At the DFT-r2SCAN level, CrSbS₂ [R3̄m, no. 166] shows a L* of 71, an a* (CIELAB colour) of 1, a b* value of -2 and a C* of 2.
According to DFT-r2SCAN, Hf₅SnSb₂ [I4/mcm, no. 140] has a mean atoms-in-molecules (AIM) basin volume for Hf of 17.6 Å^3, a mean atoms-in-molecules (AIM) basin volume for Sn of 25.8 Å^3 and a mean atoms-in-molecules (AIM) basin volume for Sb of 29.1 Å^3.
At the DFT-r2SCAN level, RbY(SeO₃)₂ [Pnma, no. 62] shows a NN Se–O separation of 1.68 Å, a NN Y–O separation of 2.23 Å and a NN Rb–O separation of 2.93 Å.
At the DFT-r2SCAN level, Ir2In2B [Immm] shows a maximum ρλ over the transport axes of 23.4 ×10⁻¹⁶ Ω m².
According to DFT-r2SCAN, K₃CmSb₂O₆ [P3̄m1, no. 164] has a m_n* parallel to the (001) plane of 0.70 m_e and an electron m* (∥ c) of 1.1 m_e.
At the DFT-r2SCAN level, Al₃BC₃ [P6₃cm, no. 185] shows a m_n* parallel to the (001) plane of 0.67 m_e and an electron m* (∥ c) of 0.78 m_e.
At the DFT-r2SCAN level, AgZn₂In₂ [P4/mbm, no. 127] shows a maximum ρλ over the transport axes of 11.4 ×10⁻¹⁶ Ω m².
According to DFT-r2SCAN, Mg2B2O5 [P1] has an electron effective mass m* of 0.49 m_e.
At the DFT-r2SCAN level, ψ-Au₃In₂ shows an interband ε_2 at 0.5 eV of 64, an interband ε_2 at 0.75 eV of 51, an interband ε_2 at 1 eV of 31, an interband ε_2 at 1.25 eV of 37, an interband ε_2 at 1.5 eV of 33 and an interband ε_2 at 2 eV of 17.
At the DFT-r2SCAN level, La₅Ti₂O₁₂ [C2/m, no. 12] shows a K_0 of 136 GPa.
According to DFT-r2SCAN, W3B2 [P4/mbm] has a L* of 84, an a* (CIELAB colour) of 2, a b* value of 8 and a C* of 9.
At the r²SCAN+rVV10 level, C₁₂H₃₂Br₂CoO₁₀ [P1̄, no. 2] shows a number of electrons in occupied 2p states per O atom of 4.5, an occupied O 2p band center relative to the valence band maximum of -5.30 eV, a number of electrons in occupied 4p states per Br atom of 5.7 and an occupied Br 4p band center relative to the valence band maximum of -1.84 eV.
At the r²SCAN+rVV10 level, C₁₃H₁₃NOS [Pc, no. 7] shows a V_zz(O) of 14.3 ×10²¹ V/m², an EFG asymmetry (O) of 0.72, a magnitude of the O quadrupole coupling constant of 8.84 MHz, a highest pure quadrupole resonance frequency of oxygen of 2.45 MHz, a V_zz(N) of -7.64 ×10²¹ V/m² and an EFG asymmetry (N) of 0.30.
At the r²SCAN+U level, Tl₂UF₆ [Immm, no. 71] shows an average Bader charge of Tl of 0.90 e, an average Bader charge of U of 2.88 e and an average Bader charge of F of -0.78 e.
At the r²SCAN + SOC level, ordered Ba₂NI₀.₂Cl₀.₈ [R3̄m, no. 166] shows a r2SCAN-calculated gap including spin-orbit effects of 1.21 eV.
According to DFT-r2SCAN, Nb₃Mn [Cmcm, no. 63] has a maximum ρλ over the transport axes of 17.1 ×10⁻¹⁶ Ω m².
According to DFT-r2SCAN, Ba2Pd4Sn3Ge [P-4m2] has a L* of 83, an a* (CIELAB colour) of -5, a b* value of 24 and a C* of 24.
At the DFT-r2SCAN level, Zr₄Cr₂Ge₅ [Ibam, no. 72] shows a mean atoms-in-molecules (AIM) basin volume for Zr of 15.1 Å^3, a mean atoms-in-molecules (AIM) basin volume for Cr of 12.5 Å^3 and a mean atoms-in-molecules (AIM) basin volume for Ge of 21.8 Å^3.
According to DFT-r2SCAN, CuMgIn₄S₈ [R3m, no. 160] has a number of electrons in occupied 3d states per Cu atom of 9.6, a band center ε_3d − E_F of occupied Cu states of -2.01 eV, a number of electrons in occupied 5s states per In atom of 0.9, a band center ε_5s − E_F of occupied In states of -6.30 eV, a number of electrons in occupied 5p states per In atom of 1.5 and a number of electrons in occupied 3p states per S atom of 4.8.
According to r²SCAN+rVV10 shifted to the HSE06 gap, C₁₄H₁₇NO₃ [Cc, no. 9] has a direct-transition absorption onset at α = 1 × 10⁴ cm⁻¹ of 3.98 eV, a computed absorption onset relative to the band gap of 0.02 eV, a direct-transition absorption onset at α = 10 × 10⁴ cm⁻¹ of 3.98 eV, a direct contribution to the absorption coefficient at 589 nm of 0.00 per μm and an ideal solar cell efficiency for a 0.5 μm thick absorber with direct absorption only of 0.0 %.
According to r²SCAN+U, Na₂U(PO₄)₂ [P3̄, no. 147] has a m(U) of 1.72 μB.
At the DFT-r2SCAN level, YPd5P [P4/mmm] shows an electronic DOS at the Fermi energy of 0.32 per eV per atom.
At the r²SCAN+rVV10 shifted to the HSE06 gap level, RbMnPuS₃ [Cmcm, no. 63] shows a refractive index in the long-wavelength limit of 2.22, an electronic dielectric constant of 4.93, an index of refraction n for 589 nm light of 2.41, a long-wavelength Δn of 0.292, a birefringence (λ = 589 nm) of 0.463 and a direct-transition absorption onset at α = 1 × 10⁴ cm⁻¹ of 2.32 eV.
According to r²SCAN+U+rVV10, Cu₃O₂(AsF₆) [C2/m, no. 12] has an E_f of -1.5 eV/atom.
At the DFT-r2SCAN level, BaTi₄Se₈ [R3̄m, no. 166] shows a magnetic transition temperature from mean-field theory (MFT) of 266 K and a θ_CW of 265 K.
At the DFT-r2SCAN level, La₂Pt₄Ge₃P [P4̄m2, no. 115] shows a V_zz(La) of 1.81 ×10²¹ V/m², an EFG asymmetry (La) of 0.82, a magnitude of the La quadrupole coupling constant of 9.02 MHz, a highest pure quadrupole resonance frequency of lanthanum of 1.79 MHz, a V_zz(P) of -2.82 ×10²¹ V/m² and an EFG asymmetry (P) of 0.00.
At the DFT-HSE06 level, ordered ScSe₀.₂₅S₀.₇₅ [Pm3̄m, no. 221] shows a computed bandgap energy of 0.0 eV.
According to DFT-r2SCAN, Dy₃CoGaS₇ [P6₃, no. 173] has a number of electrons in occupied 3p states per S atom of 4.7 and an occupied S 3p band center relative to the valence band maximum of -2.64 eV.
At the r²SCAN+rVV10 level, ordered Sr₁.₅Ca₀.₅Sb [Immm, no. 71] shows an average volume per atom of 36 Å3/atom.
At the DFT-r2SCAN level, Ca2TmTaO6 [P21/c] (remark: 4f levels left out) shows a formation energy relative to the convex hull of 0.0 meV per atom, a calculated density of 6.81 g/cm^3 and an E_form (SOC) of -3.507 eV/atom.
At the r²SCAN+U level, Li2CaNpBr8 [P-1] shows a NN Li–Br separation of 2.49 Å, a NN Np–Br separation of 2.73 Å and a NN Ca–Br separation of 2.84 Å.
At the DFT-r2SCAN level, Ba₂CrNpS₆ [C2/m, no. 12] shows an average Bader charge of Ba of 1.53 e, an average Bader charge of Cr of 1.44 e, an average Bader charge of Np of 1.99 e and an average Bader charge of S of -1.08 e.